Computed values

Compound; Space group; System; Method; Remark; Result
(110) ScZrRuFe surface; F-43m, No. 216; 4.5-Å-thick slab; PBEsol+SOC; -; net magnetization 0.44 μB per atom
Pd9Cu2Zn; P4/mmm, No. 123; Cd incorporated on the Zn sublattice, sublattice concentration 1/4; r2SCAN meta-GGA; -; "length of lattice vector a 3.860 Å; length of lattice vector c 11.57 Å; average bond length at the dopant site (12 nearest neighbors) 2.788 Å; change in average atomic volume 0.805 %"
Ca3RhZn3; P-1, No. 2; Al incorporated on the Zn sublattice (3-fold site), sublattice concentration 1/12; r2SCAN meta-GGA; -; "length of lattice vector a 4.172 Å; b 5.829 Å; length of lattice vector c 14.65 Å; average bond length at the dopant site (3 nearest neighbors) 2.454 Å; change in average atomic volume 0.239 %"
(001) Sc4CSn2 surface; I4/mmm, No. 139; 14.8-Å-thick slab; HSE06 hybrid DFT; -; calculated VBM–CBM gap 0.26 eV
Sc2TiO5; Cmc21, No. 36; -; r2SCAN meta-GGA; -; "length of lattice vector a 3.844 Å; b 10.14 Å; length of lattice vector c 10.24 Å"
(110) La3Zn2 surface; I4/mmm, No. 139; 7.9-Å-thick slab; r2SCAN+SOC; doubtful: it includes the strain energy of another functional's geometry; specific surface energy 0.79 J m⁻²
Hf2NbCN2; I4mm, No. 107; Zr incorporated on the Hf sublattice (next to 4 C and 2 N), sublattice concentration 1/10; SCAN; -; DOS within ~0.4 eV of E_F 0.300 states/eV per atom
Ag5In2Sn; Pmmm; neutral Ag-on-Sn antisite, 32-atom cell, from the pure elements; DFT-LDA; doubtful: it includes the strain energy of another functional's geometry; E_f -0.06 eV
WMoSe2Te2; -; neutral Te vacancy in a sheet, 36-atom cell; HISS; doubtful; ionization energy 5.57 eV
Fe2Al; P-3m1, No. 164; -; DFT-LDA; -; "DOS within ~0.2 eV of E_F 0.697 states/eV per atom; mean magnitude of the group velocity on the Fermi surface 3.804 10⁵ m/s; spin polarisation of the electronic states near the Fermi level -2.34 %; VRH shear modulus G 85.61 GPa; E_Hill 222.7 GPa; elastic stiffness c11 350.6 GPa"
La3NiIr2Zn3; P-62m, No. 189; -; HSE06 hybrid DFT; doubtful: it includes the strain energy of another functional's geometry; heat of formation -0.60 eV per atom
ordered BaMg2Te2.5S0.5; C2, No. 5; -; RS-DDH; -; calculated VBM–CBM gap 1.83 eV
(100) SrAuP surface; Immm, No. 71; 8.6-Å-thick slab; r2SCAN+SOC; -; E_vac − E_CBM 3.24 eV
(11-20) TiNbAl surface; P63/mmc, No. 194; 9.2-Å-thick slab; r2SCAN meta-GGA; -; specific surface energy 2.27 J m⁻²
HfPt4Se10; P-3m1; neutral Se interstitial, 45-atom cell; rVV10; -; DOS within ~0.4 eV of E_F 0.255 states/eV per atom
PuFe3B2; P6/mmm, No. 191; -; DFT (PBEsol); doubtful; "DOS within ~0.4 eV of E_F 1.306 states/eV per atom; spin polarisation of the electronic states near the Fermi level 64.72 %; maximum atom-resolved spin moment 4.132 μ_B"
In3AlGa2As3Sb3; P31m, No. 157; -; LAK; doubtful: the gap is so narrow that the bands may be inverted; hole effective mass m_h* harmonically averaged over directions 0.072 m0
YMnFeSi2; I-4m2; (100) surface, 3.8 Å film; DFT (PBEsol); -; net magnetization 0.87 μB per atom
YScIn2N4; P2/m, No. 10; neutral In-site vacancy (site 1 of 2), calculated in a cell of 32 atoms; rev-vdW-DF2; doubtful: the moment doesn't fit the electron count, so bands are partly filled on this k-mesh; "net spin magnetic moment per cell 2.892 μ_B; maximum atom-resolved spin moment 0.254 μ_B"
(110) Cs2HgF6 surface; Fm-3m, No. 225; 9.6-Å-thick slab; HSE06 hybrid DFT; doubtful: the cells may be in different spin or electronic states, so their differences needn't come from the stated change; DOS within ~0.2 eV of E_F 0.895 states/eV per atom
YAu5; F-43m, No. 216; neutral Au-site vacancy (6-fold site), 24-atom host supercell, Y-rich regime; r2SCAN meta-GGA; -; E_f -0.46 eV
(11-20) PtBi2Se surface; R-3m, No. 166; 7.9-Å-thick slab; optB86b-vdW; -; DOS within ~0.2 eV of E_F 0.581 states/eV per atom
Zn14FeS6Se9; P1, No. 1; -; PBEsol+SOC; -; "maximum atom-resolved spin moment 3.273 μ_B; maximum magnitude of the site-projected orbital moment 0.120 μ_B"
(010) strontium tellurate surface; P2/c, No. 13; 6.0-Å-thick slab; PET-OMat-S+D3(BJ) (machine-learned potential); -; specific surface energy 0.59 J m⁻²